First-principles data

0.5 ML O(3-fold hollow)/Mo(110)-(2×1), surface Mo atom (bonded to O and 10 Mo, and to Cl of the adsorbate; 1.1 Å below the adsorbate-free surface's top heavy atom; one of 2 alike) beside intact adsorbed AlCl3, coverage 0.89 × 10¹⁴ cm⁻² | r²SCAN+rVV10 (remark: at best metastable, as a reacted form is lower) | internuclear distance of the molybdenum-oxygen bond 2.25 angstrom | min. Mo-Mo bond distance 2.55 angstrom | max. Mo-Mo bond distance 3.30 angstrom | distance from surface Mo to the bonded Cl atom of the adsorbate 2.77 angstrom